DFT results

HSE06 run on rutile SnO₂ (P4₂/mnm), Al_Sn–In_Sn center, charge -1, spin 1/2, about Cs symmetry, nucleus: Sn with 6 O at 2.05 to 2.07 Å, 4.83 Å from the atom with the most spin (remark: the isotropic part lacks core polarization) finished: isotropic ¹¹⁹Sn hyperfine coupling a = 11.7 MHz, axial ¹¹⁹Sn hyperfine coupling b (A∥ = a + 2b) = 0.41 MHz